When vanadium incorporated on the Si sublattice paired with a C vacancy in 4H-SiC [P6_3mc, #186] (4H polytype, charge +1, spin 1, on the hexagonal site of C and the hexagonal site of Si, about C3v symmetry, nucleus: C with 4 Si at 1.86 to 1.91 Å, 3.48 Å from the atom with the most spin, mean of 6 alike) is calculated with HSE06, the smallest-magnitude principal component of the carbon-13 HFC tensor is 0.88 MHz, the ¹³C hyperfine tensor eigenvalue with the second-largest absolute value is 1.01 MHz, the largest-magnitude principal component of the carbon-13 HFC tensor is 4.85 MHz and the core-polarization correction to the ¹³C Fermi-contact hyperfine coupling is -1.12 MHz.
We ran HSE06 on a substitutional Ga atom (Ga(C)) in cubic diamond (C) (charge +1, spin 1, about C3v symmetry, nucleus: C with 3 C at 1.49 to 1.51 Å and 1 Ga at 1.82 Å, with the most spin, mean of 3 alike) (remark: probably depends on the cell's size) and found that its smallest-magnitude principal component of the carbon-13 HFC tensor is -0.07 MHz, its ¹³C hyperfine tensor eigenvalue with the second-largest absolute value is -1.75 MHz, its largest-magnitude principal component of the carbon-13 HFC tensor is 43.9 MHz and its core-polarization correction to the ¹³C Fermi-contact hyperfine coupling is -18.2 MHz.